We ran PBE+D3(BJ) on Al₂AsSb (space group P3m1) and found that its transverse sound velocity v_t of the polycrystalline aggregate is 2.899 km s⁻¹ and its θ_D from the mean sound velocity is 324.1 K. We ran revPBE on Al₃As₂Sb (space group Imm2) and found that its transverse sound velocity v_t of the polycrystalline aggregate is 3.113 km s⁻¹ and its θ_D from the mean sound velocity is 345.6 K. We ran SevenNet-0 (machine-learned potential) on LiNbS2 (space group P-6m2) and found that its transverse sound velocity v_t of the polycrystalline aggregate is 2.091 km s⁻¹ and its θ_D from the mean sound velocity is 278.1 K. When AlGaPSb (space group Pmm2) is calculated with DFT-PBEsol, the transverse sound velocity v_t of the polycrystalline aggregate is 2.955 km s⁻¹ and the θ_D from the mean sound velocity is 337.8 K. We ran DFT (LDA) on Al₃AsP₂ (space group I4̄m2) and found that its transverse sound velocity v_t of the polycrystalline aggregate is 3.944 km s⁻¹ and its θ_D from the mean sound velocity is 474.7 K. When NiRu (space group P4/mmm) (on the lattice of NiFe) is calculated with DFT-PBEsol, the transverse sound velocity v_t of the polycrystalline aggregate is 3.887 km s⁻¹ and the θ_D from the mean sound velocity is 586.5 K. When FNa₂Se₂Y (space group Cmmm) is calculated with DFT-PBEsol, the transverse sound velocity v_t of the polycrystalline aggregate is 2.606 km s⁻¹ and the θ_D from the mean sound velocity is 301.2 K. We ran DFT-PBE on CrW (space group Cmmm) and found that its transverse sound velocity v_t of the polycrystalline aggregate is 3.065 km s⁻¹ and its θ_D from the mean sound velocity is 421.6 K. When anatase iridium oxide is calculated with optB88-vdW, the transverse sound velocity v_t of the polycrystalline aggregate is 2.686 km s⁻¹ and the θ_D from the mean sound velocity is 389.4 K. When NbO₈Sc₂Ta (space group C2) is calculated with MACE-MPA-0 (machine-learned potential), the transverse sound velocity v_t of the polycrystalline aggregate is 3.385 km s⁻¹ and the θ_D from the mean sound velocity is 491.0 K. We ran DFT-PBEsol on Ge₂N₈Si₃Sn (space group C2) and found that its transverse sound velocity v_t of the polycrystalline aggregate is 4.523 km s⁻¹ and its θ_D from the mean sound velocity is 675.6 K. When GeSi₄Sn₃ (space group Cm) is calculated with DFT (LDA), the transverse sound velocity v_t of the polycrystalline aggregate is 2.890 km s⁻¹ and the θ_D from the mean sound velocity is 329.6 K. When CN₂Ti₂V (space group C2/m) (C2/m order) is calculated with PET-MAD-S 1.6 (machine-learned potential), the transverse sound velocity v_t of the polycrystalline aggregate is 5.335 km s⁻¹ and the θ_D from the mean sound velocity is 835.3 K. We ran PET-MAD-S 1.6 (machine-learned potential) on Hf₂N₄NbTa (space group P6̄m2) (P-6m2 order with 20% unlike pairs) and found that its transverse sound velocity v_t of the polycrystalline aggregate is 3.762 km s⁻¹ and its θ_D from the mean sound velocity is 555.3 K. When wurtzite InP (space group P63mc) is calculated with DFT-PBE, the transverse sound velocity v_t of the polycrystalline aggregate is 2.598 km s⁻¹ and the θ_D from the mean sound velocity is 289.3 K. In the lab, InP (zincblende, F-43m) shows a transverse speed of sound of 3.1 km/s (300 K) and a Debye temperature of 321 K (0 K). We ran DFT-PBEsol on GeMg₂N₄Si (space group Pc) and found that its transverse sound velocity v_t of the polycrystalline aggregate is 4.947 km s⁻¹ and its θ_D from the mean sound velocity is 731.8 K.